First-principles data

Si (Fd-3m) doped with 0.781 at.% substitutional Be (3.9×10²⁰ cm⁻³), periodic neutral impurities, r2SCAN lattice of the undoped host, spin-orbit coupling neglected by LAK on r2SCAN geometries (remark: the same calculation in HSE06 missed its lab check) -> calculated change in E_g on adding as many holes to the undoped host in jellium 0.016 eV, optical effective mass m*_opt of the dopant-free host with as many holes and a uniform neutralizing background 0.382 m_e, unscreened plasmon energy of the undoped host at matched hole density in a homogeneous neutralizing background 1.67 eV
Zn₂SnO₄ (P₄₁₂₂) with Ga replacing 12.5% of the Zn atoms, i.e. 3.1×10²¹ Ga atoms per cm³, neutral impurity under periodic boundary conditions, site surrounded by 6 O, site-symmetry group 2, cell held at the undoped r2SCAN lattice, without spin-orbit coupling by TASK on r2SCAN geometries (remark: the same calculation in HSE06 missed its lab check; another form is close in energy, and other methods may prefer it) -> calculated bandgap shift of the undoped host with the same number of added electrons and a uniform compensating background -0.104 eV, optical gap widening in a charged cell of the undoped host with as many extra electrons and a uniform positive background 1.738 eV, electron optical mass in the jellium-doped pure host at equal carrier density 0.605 m_e, unscreened plasma frequency of the undoped host with the same number of electrons in a jellium background 2.65 eV
2H-WS2 (P63/mmc) with N on 1% of the S sites (3.7×10²⁰ cm⁻³), bulk layered crystal, periodic array of neutral dopants, at the undoped r2SCAN+rVV10 lattice, no spin-orbit coupling by r2SCAN on r2SCAN+rVV10 geometries (remark: the same calculation in HSE06 missed its lab check) -> calculated change in E_g on adding as many holes to the undoped host in jellium 0.005 eV, optical effective mass m*_opt of the dopant-free host with as many holes and a uniform neutralizing background 0.713 m_e, unscreened plasmon energy of the undoped host at matched hole density in a homogeneous neutralizing background 0.843 eV
BAs (F-43m) with C on 1.56% of the As sites (5.7×10²⁰ cm⁻³), periodic array of neutral dopants, at the undoped r2SCAN lattice, no spin-orbit coupling by DFT (r2SCAN) (remark: the same calculation in HSE06 missed its lab check) -> calculated change in E_g on adding as many holes to the undoped host in jellium 0.009 eV, optical effective mass m*_opt of the dopant-free host with as many holes and a uniform neutralizing background 0.327 m_e, unscreened plasmon energy of the undoped host at matched hole density in a homogeneous neutralizing background 1.55 eV
Zn-substituted SiGe (F-43m, 3.12% Zn occupancy on the Si site, 7.3×10²⁰ cm⁻³), long-range-ordered alloy, regularly spaced neutral dopants, constrained to the pristine r2SCAN cell, no SO coupling by LAK on r2SCAN geometries (remark: the same calculation in HSE06 missed its lab check) -> calculated change in E_g on adding as many holes to the undoped host in jellium 0.030 eV, optical effective mass m*_opt of the dopant-free host with as many holes and a uniform neutralizing background 0.365 m_e, unscreened plasmon energy of the undoped host at matched hole density in a homogeneous neutralizing background 2.35 eV
Sb-substituted Zn₂SnO₄ (P₄₁₂₂) (6.25% Sn-site substitution, [Sb] = 7.7×10²⁰ cm⁻³), periodic neutral impurities, r2SCAN lattice of the undoped host, spin-orbit coupling neglected by LAK on r2SCAN geometries (remark: the same calculation in HSE06 missed its lab check) -> calculated bandgap shift of the undoped host with the same number of added electrons and a uniform compensating background -0.004 eV, optical gap widening in a charged cell of the undoped host with as many extra electrons and a uniform positive background 0.940 eV, electron optical mass in the jellium-doped pure host at equal carrier density 0.399 m_e, unscreened plasma frequency of the undoped host with the same number of electrons in a jellium background 1.63 eV
Te-substituted GaSb (F-43m, 3.12% Te occupancy on the Sb site, 5.5×10²⁰ cm⁻³), neutral dopant repeated periodically, cell clamped at the dopant-free r2SCAN+rVV10 lattice, SO coupling ignored by TASK on r2SCAN geometries (remark: the same calculation in HSE06 missed its lab check) -> calculated bandgap shift of the undoped host with the same number of added electrons and a uniform compensating background -0.003 eV
InAlP₂ (space group P-4m2) with 12.5% of the Al atoms replaced by Zn (1.4×10²¹ cm⁻³), long-range-ordered alloy, regularly spaced neutral dopants, constrained to the pristine r2SCAN cell, no SO coupling by DFT (r2SCAN) (remark: the same calculation in HSE06 missed its lab check) -> calculated change in E_g on adding as many holes to the undoped host in jellium 0.054 eV, optical effective mass m*_opt of the dopant-free host with as many holes and a uniform neutralizing background 0.702 m_e, unscreened plasmon energy of the undoped host at matched hole density in a homogeneous neutralizing background 1.63 eV